DFT results

TiMo (Cmmm), -2.4% uniaxial strain along [010] | EAM (force field) (remark: doubtful: it relaxed to a cell whose proportions differ from the given one's by over 8%; without LO-TO splitting) | top zone-centre optical mode: 294 1/cm